First-principles data

CaPd2AsP3 in Imm2 (+2.4% biaxial strain in the (001) plane, other dimensions held) was studied in PBEsol, where its lowest optical phonon at the zone centre (negative if imaginary) equals 18.19 cm⁻¹. Mg₂Cd₅STe₆ in R3m, rhombohedral was studied in PBEsol, where its hole mass (harmonic mean over directions) equals 0.229 m_e. Rh₂CdSn₃ in Fmmm, orthorhombic was studied in HSE06, where its theoretical band gap equals 0.00 eV. Within HSE06, TiTa₂Mo₅ in I4/mmm, tetragonal (remark: doubtful: it includes the strain energy of another functional's geometry) is found to have an energy of formation of -0.12 eV per atom. ordered CuSn₀.₅Ge₀.₅O₃ in Pmm2, orthorhombic was studied in PBEsol+SOC (remark: not the ground state), where its net moment equals 0.16 μB per atom. Within PBEsol, Nb₂ZnC in P6₃/mmc, hexagonal ((10-10) biaxial strain, ε = +2%) (remark: without LO-TO splitting) is found to have a top optical phonon of 677 cm⁻¹. Within PBEsol, ordered Hf₁.₅Zr₀.₅ZnIn in I4mm, tetragonal is found to have a density of states within about 0.4 eV of the Fermi level of 0.781 states/eV per atom, a shear modulus (Hill average) of 51.75 GPa, a Young's modulus (Hill average) of 134.5 GPa, a highest zone-centre vibration of the computed cell of 204.6 cm⁻¹, an energy of mixing from Zr2ZnIn and Hf2ZnIn in the P4/mmm structure of -1.450 meV/atom and a Poisson's ratio (Hill average) of 0.299. Ta5Nb3Se4 in I4mm was studied in rVV10, where its energy of formation equals -0.46 eV per atom. Within PET-OMat-S (machine-learned potential), ZrPtGa₅ in P4/mmm, tetragonal is found to have a bulk modulus of 103 GPa. ordered In₀.₂Ga₀.₈P in R3m, rhombohedral was studied in PET-MAD-S 1.6+D3(BJ) (machine-learned potential), where its shear modulus (Hill average) equals 45.06 GPa, its Young's modulus (Hill average) equals 113.2 GPa, its elastic constant C11 equals 144.9 GPa, its elastic constant C12 equals 46.81 GPa, its elastic constant C13 equals 37.79 GPa and its elastic constant C33 equals 164.0 GPa. LiYTe₂ in I4₁/amd, tetragonal was studied in LDA, where its shear modulus (Hill average) equals 26.89 GPa, its Young's modulus (Hill average) equals 67.29 GPa, its elastic constant C11 equals 121.7 GPa, its elastic constant C12 equals 19.95 GPa and its elastic constant C13 equals 15.99 GPa. Within PET-MAD-S 1.6 (machine-learned potential), LaAg₂Al₂ in I4/mmm, tetragonal ((110) biaxial strain, ε = -0.75%) (remark: doubtful: it relaxed to a cell whose proportions differ from the given one's by over 8%; without LO-TO splitting) is found to have a top optical phonon of 342 cm⁻¹. Within r²SCAN, RuCu₈ in I4/mmm, tetragonal is found to have a volume of 11.8 Å³ per atom. HfZr₂WN₄ in Pmm2, orthorhombic was studied in r2SCAN+rVV10, where its density of states within about 0.2 eV of the Fermi level equals 0.357 states/eV per atom. Within PBEsol, Li₂GeS₃ in Imm2, orthorhombic is found to have a bulk modulus of 38 GPa. BeMgCd2Te4 in P-42m (+0.8% biaxial strain in the (001) plane) was studied in DD-r2SCANH, where its theoretical smallest direct gap equals 2.722 eV. Within GLLB-SC, MgZn₅S₆ in P3m1, trigonal is found to have a theoretical smallest direct gap of 3.787 eV. BaMgCu2P2 in P-3m1 was studied in PBEsol, where its lowest optical phonon at the zone centre (negative if imaginary) equals 77.69 cm⁻¹. Ca₂BiBr in R-3m, rhombohedral (with the lattice vectors of Ca₂BiI) was studied in PBEsol+D3, where its theoretical band gap equals 0.64 eV. Within SevenNet-l3i5 (machine-learned potential), CsK₂Tl₂H₅ in C2/m, monoclinic (remark: doubtful: it relaxed to a cell whose proportions differ from the given one's by over 8%) is found to have an energy of formation of 0.05 eV per atom. Au₃AsTe₄ in I-42m, tetragonal ((001) biaxial strain, ε = +2.25%) was studied in PET-OMAD-S (machine-learned potential), where its volume equals 30.4 Å³ per atom. AgCu₂AlS₄ in I-42m, tetragonal was studied in PBEsol, where its volume equals 18.7 Å³ per atom. Al₂GaP₃ in R3, rhombohedral was studied in HSE06, where its theoretical band gap equals 2.41 eV. Within PET-OMat-S (machine-learned potential), MgRuPdIn in F-43m is found to have an energy of formation of -0.30 eV per atom. Within PET-OMat-S (machine-learned potential), Nb₂RuAg in P4/mmm, tetragonal is found to have a lowest optical phonon at the zone centre (negative if imaginary) of 109.3 cm⁻¹. ordered In₀.₇₅Al₀.₂₅Sb₀.₂₅P₀.₇₅ in Pmm2, orthorhombic was studied in PBEsol, where its volume equals 26.1 Å³ per atom. Within PBEsol, BaFeSeO₆ in P312, trigonal is found to have an energy of formation of -1.55 eV per atom. Hf3Zr5Al4 in Cm was studied in PBEsol, where its energy of formation equals -0.23 eV per atom. Within r²SCAN, ordered KBaAs₀.₇₅P₀.₂₅ in P-43m, cubic is found to have a volume of 39.0 Å³ per atom. Within HSE12s, Zr2TaRu6Al3 in Cmmm is found to have a volume of 14.8 Å³ per atom. MgHf2C in R3m was studied in PET-MAD-S 1.6 (machine-learned potential), where its energy of formation equals -0.56 eV per atom. Within r2SCAN+rVV10, RhCu5 in P4/mmm is found to have a density of states within about 0.2 eV of the Fermi level of 0.630 states/eV per atom.